First-principles data

gas-phase dissociative ionization e⁻ + GeMe2(CF3) → GeMe2⁺ + CF3 + 2 e⁻ | PBE0-D3(BJ)//ωB97X-D3(BJ) (remark: not checked against measurements) | thermochemical threshold energy at 0 K 9.83 eV
gas-phase ion-pair formation e⁻ + Rh(MeCp) → Rh⁺ + MeCp⁻ + e⁻ | PBE0-D3(BJ)//ωB97X-D3(BJ) (remark: not checked against measurements; an atom's spin-orbit lowering may be too small) | thermochemical threshold energy at 0 K 8.95 eV
amorphous SiO2 with 4.1 OH per nm², full inhibitor layer of benzaldehyde (bound by benzaldehyde + H* → C7H7O*), 1.45 nm² cell, 3.4 molecules per nm² | r2SCAN+rVV10 (remark: one patch of a glass that a learned potential made; the slab has a lower form; this layer may not form) | diameter of the widest opening once the most weakly held molecule is removed 3.8 Å | fraction of the surface covered by the molecules' van der Waals spheres 0.85 | diameter of the widest opening 2.9 Å | mean height of the molecules' top atoms above the surface 5.0 Å
4H-silicon carbide, Hf$_{\mathrm{C}}$ center, 2b site, CN = 4 (Si), d$_{avg}$ = 1.88 Å | r2SCAN with HSE06 band edges | highest stable charge 3 e | lowest stable charge -1 e
an isolated pair of neutral He and Tc atoms, lowest electronic state found | scalar-relativistic r2SCAN | highest occupied orbital energy (0.07 Å apart) -3.03 eV | highest occupied orbital energy (0.1 Å apart) -4.50 eV | highest occupied orbital energy (0.125 Å apart) -4.51 eV | highest occupied orbital energy (0.15 Å apart) -4.53 eV | highest occupied orbital energy (0.2 Å apart) -4.58 eV | highest occupied orbital energy (0.25 Å apart) -4.60 eV
Br-substituted a-InGaZnO$_{4}$ (initially bare, 1.7 O nm⁻² replaced, 2 Br for each), removal of one surface atom as GaBr3(g), 1.16 nm² supercell | HSE06//r2SCAN+rVV10 (remark: not checked against measurements; an upper bound; one patch of a glass that a learned potential made) | removal energy (at the easiest site found, with any ligands taken from the surface) 4.87 eV
3-layer stack of BN in Ab Bc Ab stacking, site letters run upward through the stack, cations lowercase and anions uppercase | r2SCAN+rVV10 (remark: not checked against measurements) | share of the conduction band minimum on layer 2 from the bottom 66 % | share of the conduction band minimum on layer 3 from the bottom 17 %
aluminum nitride, Hg$_{\mathrm{Al}}$ center, total spin moment of 2 μB in the +1 charge state and 1 μB in the 0 charge state | DFT-HSE06 (remark: such values missed their lab check) | relaxation energy (charge +1, from the geometry of charge 0) 0.49 eV | Huang Rhys factor (charge +1, from the geometry of charge 0) 14 | effective phonon energy (charge +1, along the +1/0 configuration coordinate) 24 meV | relaxation energy (charge 0, from the geometry of charge +1) 0.56 eV | Huang Rhys factor (charge 0, from the geometry of charge +1) 15 | effective phonon energy (charge 0, along the +1/0 configuration coordinate) 28 meV
cubic yttria in Ia$\bar{3}$, Au$_{\mathrm{i}}$ center | r2SCAN with HSE06 band edges (remark: a lower state may be missing; spin-orbit coupling matters here, and is left out; less sure for a partly filled d or f shell; the carriers may be the host's own; an unsure finite-size correction; the host's gap may be too narrow) | transition level above valence band (+3/+1) 1.18 eV | transition level below conduction band (+3/+1) 4.48 eV
Co(CH$_{2}$CHCH$_{2}$)(CO)$_{3}$ + HCl → CoCl(CO)$_{3}$ + CH$_{3}$CHCH$_{2}$ (gas-phase protonolysis) | ωB97M-V//ωB97X-D3(BJ) | Eckart tunneling factor at the highest transition state (100 °C, triplet path) 1.1 | Eckart tunneling factor at the highest transition state (200 °C, triplet path) 1.1 | Eckart tunneling factor at the highest transition state (300 °C, triplet path) 1 | Eckart tunneling factor at the highest transition state (400 °C, triplet path) 1
non-crystalline In–Ga–Zn oxide with [In]:[Ga]:[Zn] = 3:2:1, Zn atom (neighbours O at 1.93, 1.99, 2.01 and 2.12 Å; H at 1.68 Å; nearest metal In at 3.06 Å; 1.68 Å from the defect) at interstitial H (charge 0; as H on metal; nearest metals Zn at 1.7 Å, Ga at 2.5 Å, In at 2.8 Å, Ga at 2.9 Å and In at 2.9 Å) | HSE06 on r2SCAN geometries (remark: a learned potential made the glass; the isotropic part lacks core polarization; this form is never the stable one in HSE06) | isotropic ⁶⁷Zn hyperfine coupling -63.5 MHz | principal ⁶⁷Zn hyperfine value (smallest in size) -42.2 MHz | principal ⁶⁷Zn hyperfine value (middle in size) -63.8 MHz | principal ⁶⁷Zn hyperfine value (largest in size) -84.5 MHz
the gas-phase dissociation Si(OH)(OtBu)2 → Si(OtBu)2 + OH | B2GP-PLYP-D3(BJ)//ωB97X-D3(BJ) (remark: not checked against measurements) | bond dissociation energy at 0 K 3.45 eV
NH$_{3}$ on Si-terminated CoSi$_{2}$(111) | detailed balance with unit sticking on RPBE//rev-vdW-DF2 (remark: the same calculation in rev-vdW-DF2 missed its lab check on binding energies) | log10 of the desorption rate constant in s⁻¹ (200 °C) 11.5 | log10 of the desorption rate constant in s⁻¹ (300 °C) 12.1 | log10 of the desorption rate constant in s⁻¹ (400 °C) 12.6
Si$_{3}$Ge:In (P-4m2, 4.17% of Si sites, [In] = 1.5×10²¹ cm⁻³), ordered alloy, periodic array of neutral dopants, site beside 2 Si and 2 Ge, at the undoped r2SCAN lattice, site symmetry mm2, no spin-orbit coupling | HSE06 on r2SCAN geometries (remark: not checked against measurements; another form is close in energy, and other methods may prefer it) | energy of the conduction valley at 0.33 of the way from Γ to Z relative to the band edge (undoped host) 0.180 eV | change on doping in the energy of the conduction valley at 0.33 of the way from Γ to Z relative to the band edge 0.022 eV
pristine Co(0001), ordered monolayer of the thiol C11H24OS (R-SH → RS* + ½ H2, R = 11-hydroxyundecyl) | rev-vdW-DF2 (remark: this kind of calculation missed its lab check) | packing density with the lowest energy per molecule (out of 3.81, 4.76 and 5.44) 5.44 molecules/nm²
orthorhombic Mo$_{2}$CoB$_{2}$ in Immm, (010)-oriented single crystal, current in the (010) plane at 90° to [100], completely diffuse boundary scattering at the surfaces | r2SCAN + a Boltzmann size-effect model (remark: not checked against measurements; its bulk resistivity comes from a calculation that missed its lab check) | thin-film resistivity at 295 K (5 nm thick) 43.6 μΩ cm | thin-film resistivity at 295 K (10 nm thick) 35.0 μΩ cm | thin-film resistivity at 295 K (20 nm thick) 30.7 μΩ cm
ring-opening step cyclo[C(CC)CCHCHCH]* → CCHCHCHCCC* on Al/Ni-terminated NiAl(110) | r2SCAN+rVV10//rev-vdW-DF2 (remark: not checked against measurements) | reaction energy (each species adsorbed separately) 0.58 eV
rhombohedral Al$_{5}$Mo in R$\bar{3}$c, V$_{\mathrm{Al}}$ center, Al site, Wyckoff 12c | RPBE + defect scattering theory (remark: not checked against measurements) | residual resistivity in the dilute limit (averaged over directions) 11.4 μΩ cm per at.%
gallium nitride, V$_{\mathrm{N}}$–Fe$_{\mathrm{Ga}}$ complex, charge +1, spin 5/2, about Cs symmetry, nucleus: Ga with 3 N at 1.92 Å, 3.23 Å from the atom with the most spin | r2SCAN on HSE06 geometries | quadrupole coupling eQVzz/h of ⁶⁹Ga 56.6 MHz | net spin on the atom (in its Voronoi cell) 0.039 electrons
an intermediate of the gas-phase oxidative addition RhCl(CO)2 + H2 → RhH2Cl(CO)2, singlet, with both the old and the new bonds | ωB97X-D3(BJ) | entropy at 298 K and 1 bar relative to the separated reactants -111.0 J/(mol K) | total Hirshfeld charge on the first reactant's atoms -0.10 e
Bi-doped m-ZrO$_{2}$ (P21/c), 18.8 cat% Bi, with 4.69% compensating O vacancies, relaxed lattice parameters and positions (zero stress), one Zr$_{26}$Bi$_{6}$O$_{61}$ SQS, no configurational averaging | r2SCAN+rVV10 | monoclinic angle 98.9 degrees | volume per cation site 36.46 Å³
amorphous Al2O3, one H2 molecule, at one cell's lowest site, centred 2.5 Å from the nearest atom of the undisturbed glass, closest contact H to O 2.28 Å | PBE0-D3(BJ) on r2SCAN+rVV10 geometries (remark: not checked against measurements; a learned potential made the glass) | solution energy (from the free gas, negative if bound) 0.12 eV
a-C:H (36 at.% H, C$_{96}$H$_{54}$), one CO molecule, bottleneck of one supercell, 23-atom C ring, centered 1.57 Å from the nearest atom of the pristine host, shortest guest–host distance 2.06 Å for O···H | r2SCAN+rVV10 (remark: not checked against measurements; the glass is a bond-switching model; for the intact gas, which may also react with the glass) | barrier to permeation (highest point of the easiest path through the glass, relative to the free gas) 1.65 eV | barrier to diffusion (highest point of the easiest path through the glass, relative to the lowest site) 1.52 eV | zero-point correction to the barrier to permeation 0.06 eV
HfO$_{2}$ (polar orthorhombic, No. 29) doped with Y and Ta on 12.5% and 12.5% of the cation sites respectively, zero stress, single Hf$_{24}$Y$_{4}$Ta$_{4}$O$_{64}$ SQS, homogeneous polarization switching via the tetragonal phase | HSE06 on r2SCAN+rVV10 geometries | calculated band gap (at the transition state) 5.47 eV